DFT results

Formula	Symmetry	System	Functional	Remark	Result
D019 MoIr₃	-	-	MACE-MPA-0 (machine-learned potential)	-	energy of formation -0.32 eV/atom
(111)-oriented Rh₃Ni surface	Pm-3m, #221	film thickness 6.4 Å	r²SCAN	doubtful	work function 4.95 eV
TiRh2Si	I4/mmm	-	r²SCAN	-	density of states within about 0.4 eV of the Fermi level 0.468 states/eV per atom
(110)-oriented MoNi₂Zn surface	P4/mmm, #123	film thickness 5.6 Å	LDA	-	work function 4.83 eV